DFT results

compound & system & theory & remark & r(C···H) of the scissile bond in the transition structure [angstrom] & transition-state H–O distance for the bond being formed [angstrom] & transition-state imaginary-mode wavenumber with immobile slab atoms, sign dropped [cm^-1] & total net Bader charge of the adsorbed species in the TS geometry [e] & ZPE correction to the forward barrier [eV] \\
\hline
reaction Ir(CH2CHCH2)(CO)3* + O* → Ir(CH2CHCH)(CO)3* + OH* on Ir(111) precovered with 7.4 O per nm² & A = 1.61 nm² & rev-vdW-DF2 & the barrier may be far too high, as the path may not begin at the reactant's lowest pose & 1.25 & 1.36 & 882 & -0.54 & -0.16 \\